DD-r2SCAN run on HfO2 (Pca21), F on O's site next to N on O's site, in its lowest form at each charge (remark: not checked against measurements) finished: lowest eigenvalue of the elastic dipole tensor in charge state 0 (positive for lattice expansion) = -1.4 eV, intermediate principal elastic dipole component, charge 0 (sign convention: positive = expansive) = 5.4 eV, elastic dipole tensor, max. principal value (q = 0, > 0 for expansion) = 6.4 eV
hybrid DFT (HSE06) run on 4H-silicon carbide, copper atom occupying a silicon lattice site, charge-state-specific ground-state geometry (remark: not checked against measurements) finished: lowest principal value of the force dipole tensor at defect charge q = -1, Fermi level at the top of the valence band (positive when it dilates the crystal) = 1.4 eV, intermediate principal component of the defect elastic dipole in charge state -1, Fermi energy at the valence-band maximum, positive for a defect that expands the host = 1.4 eV, highest principal component of the elastic dipole tensor, P_max (charge state -1, Fermi level at the valence band maximum, positive for expansion of the host) = 13.8 eV
hybrid DFT (HSE06) run on wurtzite aluminum nitride (No. 186), oxygen atom occupying a nitrogen lattice site, charge-state-specific ground-state geometry (remark: not checked against measurements) finished: lowest principal value of the force dipole tensor at defect charge q = -1, Fermi level at the top of the valence band (positive when it dilates the crystal) = 2.1 eV, intermediate principal component of the defect elastic dipole in charge state -1, Fermi energy at the valence-band maximum, positive for a defect that expands the host = 6.6 eV, highest principal component of the elastic dipole tensor, P_max (charge state -1, Fermi level at the valence band maximum, positive for expansion of the host) = 12.5 eV